Calculated properties

crystal & system & method & remark & stable charge state at the VBM of amorphous InGaZn4O7 [e] & stable defect charge for the Fermi level at the bottom of the conduction band of amorphous InGaZn4O7 [e] \\
\hline
V_O + S near the interface of a-Al2O3 on a-InGaZn4O7 & 0.2 Å into the amorphous Al2O3 from interface 1 & HSE06 & one site in one model; shallow levels aren't counted; includes a wider rearrangement of the stack & 4 & 0.00 \\
near-interface oxygen vacancy in a-HfO2/a-InGaZn4O7 & 6.6 Å into the amorphous InGaZn4O7 from interface 2, at a site bonded to 1 Ga + 1 In + 2 Zn & TASK & one site in one model; shallow levels aren't counted; a lower structure may be missing & 2 & 0.00 \\